First-principles data

| Compound | Space group | Case | Functional | Remark | Result |
|---|---|---|---|---|---|
| gas-phase dissociative electron attachment e⁻ + Rh(hfac)(C2H4)2 → Rh(C2H4)2 + hfac⁻ | - | hfac: hexafluoroacetylacetonato | r²SCAN-D4//ωB97X-D3(BJ) | not checked against measurements | thermochemical threshold energy at 0 K 0.25 eV |
| bond scission in SiFI* yielding SiF* + I* on hexagonal MoSi2(10-11) terminated by Si atoms | - | - | harmonic transition-state theory on rev-vdW-DF2 | this method missed its lab check on barriers; the surface itself rearranges | log10 of the forward rate constant in s⁻¹ (200 °C) 8.8; log10 of the forward rate constant in s⁻¹ (300 °C) 9.5; log10 of the forward rate constant in s⁻¹ (400 °C) 10.0; log10 of the backward rate constant in s⁻¹ (300 °C, per site at unit coverages) 5.1 |
| bare GaN(11-20) | - | neutral Si atom on Ga's site, 1.14 nm² cell | r²SCAN+rVV10 | this method missed its lab check; the reference has a trapped carrier, so it depends on that one's depth | segregation energy from the fifth atomic layer to the top atomic layer (negative if favourable) -0.70 eV; segregation energy from the fifth atomic layer to the second atomic layer (negative if favourable) -0.72 eV; segregation energy from the fifth atomic layer to the third atomic layer (negative if favourable) -0.39 eV; segregation energy from the fifth atomic layer to the fourth atomic layer (negative if favourable) -0.18 eV |
| rhodium | Fm-3m | freestanding (100) thin film (t = 0.76 nm), 4 atomic layers, with 6.9 H atoms/nm² adsorbed in an ordered layer on the top face, 300 K, current along [011], by projection on atomic spheres | r2SCAN | magnetic here, unlike the bulk, perhaps spuriously; functionals differ widely on its moments | share of the ballistic conductance (on the adsorbed H) 0.1 %; share of the ballistic conductance (layer 1 from the top) 25.8 %; share of the ballistic conductance (layer 2 from the top) 22.1 %; share of the ballistic conductance (layer 3 from the top) 24.1 %; share of the ballistic conductance (layer 4 from the top) 27.9 % |
| an O vacancy with added 2 H near the interface of amorphous SiO2 on amorphous InGaZnO4 (model 2) | - | 5.7 Å into the amorphous SiO2 from interface 1 | r2SCAN | one site in one model; the passivant doesn't stay bonded at the defect; includes a wider rearrangement of the stack; its depth differs with its charge; the same calculation in HSE06 missed its lab check | transition level above valence band of amorphous InGaZnO4 (+4/0) 0.76 eV |
| a-Si3N4 with an areal density of 4.3 per nm² for NH2 and 4.3 per nm² for NH | - | reaction N-H* + Si(nPr)(OMe)3 → N-Si(nPr)(OMe)2* + MeOH (Si(nPr)(OMe)3 = trimethoxy(propyl)silane), 1.16 nm² cell, gas at 10 Pa | transition-state theory on r²SCAN+rVV10 | this method missed its lab check on sticking probabilities; its edge-sharing tetrahedra may be unusually reactive; one patch of a glass that a learned potential made; the slab has a lower form | log10 of the net rate per site in s⁻¹, ignoring competing reactions (150 °C) -10.3; log10 of the net rate per site in s⁻¹, ignoring competing reactions (250 °C) -9.2; log10 of the net rate per site in s⁻¹, ignoring competing reactions (350 °C) -8.5; log10 of the net rate per site in s⁻¹, ignoring competing reactions (450 °C) -7.9 |
| SiMe3(OH) adsorbed on hydroxylated monoclinic ZrO2(-111), with 4.5 bridging OH per nm² | - | coverage 0.75 per nm², reacted: split into SiC3H9O (on Zr) and H (on O), 1 O-H bond opened | ωB97M-V//r²SCAN+rVV10 | not checked against measurements; other products may be lower | reactive adsorption energy from the gas (negative if exothermic) -1.74 eV |
| gas-phase reaction Ru(MeCp)(dmpd) + H2 → Ru(dmpd)H + MeCpH | - | dmpd: 2,4-dimethylpentadienyl | ωB97M-V//PBE0-D3(BJ) | not checked against measurements | reaction enthalpy at 298 K 296.5 kJ/mol; Gibbs energy of reaction at 298 K and 1 bar 273 kJ/mol; Gibbs energy of reaction at 500 K and 1 bar 257 kJ/mol; Gibbs energy of reaction at 700 K and 1 bar 242 kJ/mol |